Computed values

| Formula | Method | Remark | Result | experimental value |
|---|---|---|---|---|
| Pm-3n Nb3Au(111) on P63/mmc MoTe2(0001) | r²SCAN+rVV10 with HSE06 band edges | this method failed a lab check: a barrier's change between two metals on one substrate | n-SBH 0.41 eV; p-SBH 0.79 eV | - |
| single-layer arsenene/Sb(01-12) interface | r²SCAN+rVV10 with HSE06 band edges | this method failed a lab check: a barrier's change between two contacts, against spectra | n-SBH 0.699 eV; p-SBH 1.405 eV | - |
| P(010) with a ZrTe3(10-1) overlayer | r²SCAN+rVV10 with HSE06 band edges | this method failed a lab check: a barrier's change between two metals on one substrate | n-SBH 0.27 eV; p-SBH 0.12 eV | - |
| YAu deposited on AlP(001) | r²SCAN with HSE06 band edges | this method failed its lab check | n-SBH 0.21 eV; p-SBH 2.05 eV | - |
| CaTe(100) with a LaMg(100) overlayer | r²SCAN+rVV10 with HSE06 band edges | this method failed a lab check: a barrier's change between two metals on one substrate | n-SBH 0.09 eV; p-SBH 1.93 eV | - |
| monolayer GaSe on Cd(10-10) | r²SCAN+rVV10 with HSE06 band edges | this method failed a lab check: a barrier's change between two contacts, against spectra | n-SBH 0.745 eV; p-SBH 2.242 eV | - |
| I-4 Ni3P(100) on P42/mnm MnO2(100) | r²SCAN+rVV10 with HSE06 band edges | this method failed a lab check: a barrier's change between two metals on one substrate | n-SBH 0.45 eV; p-SBH 1.33 eV | - |
| single-layer MoTe2/Ir(111) interface | r²SCAN+rVV10 with HSE06 band edges | this method failed a lab check: a barrier's change between two contacts, against spectra | n-SBH 0.789 eV; p-SBH 0.587 eV | - |
| film of Sn(100) on BaO(110) | r²SCAN+rVV10 with HSE06 band edges | - | n-SBH 0.52 eV | - |
| single-layer arsenene/Cd(0001) interface | r²SCAN+rVV10 with HSE06 band edges | this method failed a lab check: a barrier's change between two contacts, against spectra | n-SBH 0.488 eV; p-SBH 1.617 eV | - |
| film of Bi(0001) on PbO(001) | r²SCAN+rVV10 with HSE06 band edges | - | n-SBH 1.11 eV | Bi on PbO: Schottky barrier for electrons 0.94 eV (298 K, photoresponse) |
| LuSi on AlN(000-1) | r²SCAN with HSE06 band edges | this method failed its lab check | n-SBH 2.53 eV; p-SBH 3.08 eV | - |